Simulation summary

hydroxylated α-Al2O3(0001) (15.3 bridging OH/nm²), C atom (in C2H6AlO3; bonded to 3 H and Al) of the adsorbed product of the step O-AlMe2* + O3 → O-AlMe(CH2-OOOH)* (earlier: AlMe3 monomer binds at O-H and loses Me as CH4), adsorbate coverage of 0.73 per nm²; PBEsol ΔSCF on r2SCAN+rVV10 geometries (remark: not checked against measurements; the product may have lower forms); ΔE_B(C 1s) relative to gaseous Me3Al (reference C bound to 3 H and Al): -2.00 eV
α-cristobalite SiO2(101) with 4.9 single silanols per nm², C atom (bonded to 3 H and C; 1.4 Å above the adsorbate-free surface's top heavy atom; one of 2 alike) of intact adsorbed InEt3, coverage 0.61 per nm²; PBEsol ΔSCF on r2SCAN+rVV10 geometries (remark: not checked against measurements); core-level C 1s binding-energy shift (relative to C bonded to 3 H and C in gaseous InEt3): -0.93 eV
adsorbate-free Mo (110) facet, C atom (bonded to H, C and S, and to Mo of the surface) of intact adsorbed thiophene, adsorbate coverage of 0.89 per nm²; RPBE ΔSCF on r2SCAN+rVV10 geometries (remark: not checked against measurements; at best metastable, as a reacted form is lower); core-level C 1s binding-energy shift (relative to C bonded to H, C and S in gaseous thiophene, after adding the adsorbate-free surface's work function): -2.02 eV
hydroxylated monoclinic HfO2(-111), with 2.3 terminal OH and 2.3 bridging OH per nm², C atom (in C5HF6O2; bonded to H and 2 C) of reacted hexafluoroacetylacetone (enol) (split into C5HF6O2 (on Hf) and H (on O)), coverage 0.76 per nm²; HSE06 ΔSCF on r2SCAN+rVV10 geometries (remark: not checked against measurements; other products may be lower); C 1s binding energy shift vs. C bound to H and 2 C in gaseous hexafluoroacetylacetone: -1.68 eV
clean C54 TiSi2(001) surface, C atom (in C6H7; bonded to 3 C, and to Ti of the surface) of reacted Pt(MeCp)Me3 (split into C3H9Pt (on Si and Ti) and C6H7 (on Ti)), adsorbate coverage of 0.64 per nm²; PBEsol ΔSCF on r2SCAN+rVV10 geometries (remark: not checked against measurements; the thin slab distorts; the surface is metastable, as it has a lower form; other products may be lower); core-level C 1s binding-energy shift (relative to C bonded to 3 C and Pt in gaseous Pt(MeCp)Me3, after adding the adsorbate-free surface's work function): -2.05 eV
Ru(0001) slab with an ordered (2×2) overlayer of O adatoms in threefold hcp positions (¼ monolayer), C atom (bonded to 3 H and B; C-B 1.64 Å) of intact adsorbed BMe3, adsorbate coverage of 0.99 per nm²; RPBE ΔSCF on r2SCAN+rVV10 geometries (remark: not checked against measurements); core-level C 1s binding-energy shift (relative to C bonded to 3 H and B in gaseous BMe3, after adding the adsorbate-free surface's work function): -2.13 eV
adsorbate-free Ir (111) facet, C atom (in C14H17Ru; bonded to 2 H and C, and to Ir of the surface) of the adsorbed product of the step Ru(EtCp)2 → C14H17Ru* + H* (Ru(EtCp)2 dissociates at a C-H bond of an ethyl's CH3), adsorbate coverage of 0.98 per nm²; PBEsol ΔSCF on r2SCAN+rVV10 geometries (remark: not checked against measurements; the product may have lower forms); core-level C 1s binding-energy shift (relative to C bonded to 2 H and 2 C in gaseous Ru(EtCp)2, after adding the adsorbate-free surface's work function): -1.57 eV
amorphous InGaZnO4 with a surface OH density of 6.9 nm⁻², C atom (bonded to O, and to O and Ga of the surface) of intact adsorbed CO, adsorbate coverage of 0.86 per nm²; HSE06 ΔSCF on r2SCAN+rVV10 geometries (remark: not checked against measurements; one small patch, and a learned potential made the glass; the surface is metastable, as it has a lower form; at best metastable, as a reacted form is lower; a bond of the surface opens; less sure, as electrons probably drifted into a level that the hole pulls down); ΔBE(C 1s) vs. C bonded to O in CO(g): -3.94 eV
H-capped Si(111) with H bonded 1:1 to the top-layer Si atoms, C atom (in C5H9O2; bonded to H, O and 2 C) of reacted acetylacetone (enol) (turned into C5H9O2 (with H from the slab, on Si)), adsorbate coverage of 0.87 per nm²; PBEsol ΔSCF on r2SCAN+rVV10 geometries (remark: not checked against measurements; other products may be lower); C 1s binding energy shift vs. gas-phase acetylacetone (reference C bonded to O and 2 C, bond lengths to non-H atoms 1.25, 1.43 and 1.50 Å): -1.80 eV
hydroxylated wurtzite ZnO(0001), with 5.6 bridging OH per nm², C atom (in C2F3O2; bonded to 2 O and C) of the adsorbed product of the step OH* + CF3COOH → O2CCF3* + H2O, coverage 0.92 per nm²; r2SCAN ΔSCF on r2SCAN+rVV10 geometries (remark: not checked against measurements; the slab has an unscreened polarization field; the product may have lower forms; less sure, as electrons probably drifted into a level that the hole pulls down); C 1s core-electron binding energy shift (ΔCEBE) relative to C bound to 2 O and C in an isolated CF3COOH molecule: -4.24 eV; relaxation contribution to the C 1s chemical shift, referenced to carbon bonded to 2 O and one C in the free CF3COOH molecule: -2.29 eV
clean RuAl(110) surface, C atom (bonded to H, 2 C and Ru, and to Ru of the surface) of intact adsorbed Ru(EtCp)2, adsorbate coverage of 1.00 per nm²; RPBE ΔSCF on r2SCAN+rVV10 geometries (remark: not checked against measurements; partly dissociated, with a bond stretched by over 18%; at best metastable, as a reacted form is lower); carbon 1s core-electron binding energy plus the adsorbate-free surface's work function, relative to C bonded to H, 2 C and Ru in gas-phase bis(ethylcyclopentadienyl)ruthenium(II) (1.43, 1.43 and 2.18 Å from its heavy neighbours): -0.35 eV
4H-silicon carbide (space group P63mc, no. 186), F_i center, 4H polytype, charge -1, atom: C with 4 Si at 1.84 to 1.94 Å and 1 F at 2.29 Å, 2.3 Å from the defect; PBEsol ΔSCF on r2SCAN geometries (remark: such values missed their lab check); C 1s binding energy shift with respect to the corresponding site in the pristine bulk: -0.78 eV; ΔE_B(C 1s) relative to the perfect-crystal C site average: -0.75 eV